First-principles data

Q: What does r2SCAN give for ordered In0.75Al0.25Sb (space group R-3m, #166)?
A: The formation energy is 0.0 eV/atom.

Task: estimate the mBEEF result for CaPb3 (space group Pm-3m, #221).
Answer: calculated VBM–CBM gap 0.0 eV
Experimentally, it has a band gap of 0 eV (L1_2, a metal, no gap).

Task: estimate the HSE06 result for CaTiAs2O8 (space group C2/m).
Answer: strong-absorption edge at α = 10 × 10⁴ cm⁻¹ 5.093 eV, spectral reflectance at 589 nm 8.690 %, index of refraction n for 589 nm light 1.836, absorption index k at 589 nm 0.000, index of refraction n for 193 nm light 1.954 and absorption index k at 193 nm 0.551

Q: What does rVV10 give for C6H4ClN3 (space group P-1) (at 1.5 GPa) (remark: doubtful)?
A: The harmonic mean of the directional hole effective masses is 3.627 mₑ.

Q: What does HSE06 give for TiGe3 (space group Cmcm, #63)?
A: The formation energy is -0.2 eV/atom.

Task: estimate the PBEsol result for HgSbAs (space group P3m1, #156).
Answer: calculated VBM–CBM gap 0.0 eV

Q: What does r2SCAN give for In6P3AsSb2 (space group P3m1) (+1% uniaxial strain along [0001])?
A: The cell volume per atom is 29 Å3/atom.

Q: What does SevenNet-0 (machine-learned potential) give for Lu2Pt2In (space group P4/mbm, #127)?
A: The cell volume per atom is 21 Å3/atom.

Q: What does HSE06 give for ScTiPbN (space group P63mc, #186)?
A: The density of states N(E) averaged over approximately E_F ± 0.4 eV is 0.415 states/eV per atom.

Q: What does HSE06 give for delafossite PdCoO2 (space group R-3m, #166) (+2% uniaxial strain along [0001], other dimensions held)?
A: The density of states N(E) averaged over approximately E_F ± 0.2 eV is 0.082 states/eV per atom, the ΔE vs. the undeformed cell is 7.864 meV atom⁻¹ and the σ (uniaxial, tension positive) is 12.12 GPa.

Q: What does rev-vdW-DF2 give for LaPd5Al4 (space group P4/mmm, #123) (remark: doubtful: it includes the strain energy of another functional's geometry)?
A: The formation energy is -0.8 eV/atom.

Task: estimate the HISS result for TaRuCu4 (space group F-43m, #216).
Answer: density of states N(E) averaged over approximately E_F ± 0.2 eV 0.414 states/eV per atom

Q: What does LAK give for CoSbS3 (space group C2/m, #12) (remark: doubtful: it includes the strain energy of another functional's geometry)?
A: The formation energy is -0.2 eV/atom.

Q: What does r2SCAN give for CsOsF6 (space group R-3m, #166)?
A: The net magnetic moment μ is 0.4 μB per atom.

Task: estimate the HSE06 result for BeMg3S2Se2 (space group R3m, #160) (-2.25% biaxial strain in the (10-10) plane).
Answer: cell volume per atom 23 Å3/atom

Q: What does PET-OMat-S (machine-learned potential) give for Hf3CoBi (space group P21/m) (remark: without LO-TO splitting)?
A: The highest-frequency Γ mode without LO–TO splitting is 264 1/cm.

Task: estimate the PBEsol result for Ba2Mg2Sb3 (space group C2/m, #12).
Answer: cell volume per atom 33 Å3/atom

Task: estimate the r2SCAN result for CuCo2IO6 (space group R3).
Answer: cell volume per atom 11 Å3/atom

Task: estimate the PBEsol result for AgZrP2 (space group P4/nmm).
Answer: lowest q = 0 optical phonon frequency ν_opt (minus sign if imaginary) -59.20 1/cm

Q: What does PBEsol give for NpAlGa (space group P6/mmm, #191) (+3.6% biaxial strain in the (0001) plane, other dimensions held)?
A: The net magnetic moment μ is 1.3 μB per atom.

Task: estimate the MN15-L result for Mn4HgGaC2 (space group P-6m2) (spins ferromagnetic).
Answer: net magnetic moment μ 1.3 μB per atom

Task: estimate the TM result for Y3PdCd2 (space group P-3m1, #164) (remark: doubtful: it includes the strain energy of another functional's geometry).
Answer: formation energy -0.5 eV/atom

Task: estimate the r2SCAN result for Ag2CuAl5 (space group Cmmm, #65).
Answer: cell volume per atom 16 Å3/atom

Q: What does AM05 give for Nb3Ru (space group P4/mmm, #123)?
A: The density of states N(E) averaged over approximately E_F ± 0.2 eV is 0.555 states/eV per atom and the average v_F is 5.439 10⁵ m/s.

Q: What does HSE06 give for Ga4AlInN6 (space group Cmmm, #65) (-0.8% uniaxial strain along [001])?
A: The unit cell dimension a is 4.305 Å, the lattice parameter b is 12.76 Å, the lattice constant c is 4.251 Å, the theoretical density is 7.180 g/cm³, the mean distance to the closest neighbouring atom is 2.068 Å and the shortest Ga–neighbor distance in the first coordination shell is 2.002 Å.

Task: estimate the r2SCAN result for Fr2PdF5 (space group P4/mmm) (+0.5% biaxial strain in the (001) plane).
Answer: ε_⊥ (normal to the (001) plane) -0.180 %

Q: What does WC give for MoNbC2 (space group P-6m2, #187) (at 5 GPa)?
A: The density of states N(E) averaged over approximately E_F ± 0.2 eV is 0.417 states/eV per atom and the average v_F is 4.275 10⁵ m/s.

Q: What does BEEF-vdW give for CuFe2Si (space group Fm-3m, #225)?
A: The density of states N(E) averaged over approximately E_F ± 0.2 eV is 1.042 states/eV per atom, the average v_F is 2.390 10⁵ m/s, the degree of spin polarisation around E_F is -66.22 %, the polycrystalline shear modulus in the Voigt-Reuss-Hill approximation is 59.19 GPa, the Hill-averaged Young's modulus is 160.7 GPa and the elastic modulus C11 is 212.4 GPa.

Q: What does PBEsol give for CsMg3CdP3 (space group Pmm2, #25)?
A: The total (electronic + ionic) dielectric constant is 15.

Q: What does r2SCAN give for MoW6 (space group C2/m, #12) (at 6 GPa)?
A: The cell volume per atom is 16 Å3/atom.

Task: estimate the PBEsol result for Co3Au3In2 (space group Pm).
Answer: cell volume per atom 15 Å3/atom

Task: estimate the SCAN result for V2PdCu (space group P4/mmm, #123) (+3% shear strain between [001] and [110]).
Answer: density of states N(E) averaged over approximately E_F ± 0.2 eV 0.807 states/eV per atom, average v_F 3.387 10⁵ m/s, ΔE vs. the undeformed cell 4.758 meV atom⁻¹ and shear stress component 3.762 GPa